Simulation summary

Sc3NiPd2Ga3 (P-62m) / DFT-r2SCAN (remark: metallic, and in good metals electrons carry most of the heat) / Pugh's ratio B/G: 3.01 / longitudinal sound velocity: 5.01 km s⁻¹ / transverse elastic wave velocity v_t: 2.40 km s⁻¹ / average elastic wave velocity v_m: 2.70 km s⁻¹ / Debye temperature: 316 K / glass limit of κ_lat: 0.84 W m-1 K-1
triclinic Tl2PbAuBr6 (P-1, #2) / r2SCAN+rVV10 / magnitude of the Au spin magnetic moment with spin-orbit coupling: 0.26 μB